compound  space group  case  method  remark  C 1s BE shift vs. defect-free bulk in the initial-state approximation (single atom 3.6 Å from the defect centre, higher-valued of 2 environments at this distance) [eV]  C 1s XPS binding energy shift from the pristine host (initial-state approximation, one atom 3.7 Å away from the defect center) [eV]  C 1s XPS binding energy shift from the pristine host (initial-state approximation, one atom 4.3 Å away from the defect center) [eV]
4H-silicon carbide  P63mc, hexagonal  defect pair of a substitutional O impurity at the C site and a substitutional O impurity at the C site, 4H, q = +2, C site (4 × Si at 1.88–1.90 Å)  r²SCAN  such values missed their lab check  1.02  0.78  0.68